r2SCAN gives iron trihydride (space group Pm3̄m) an unscreened plasma frequency of 5.28 eV, a square root of the mean-square Fermi velocity of 4.10 ×10⁵ m/s and a ρλ of 7.41 ×10⁻¹⁶ Ω m².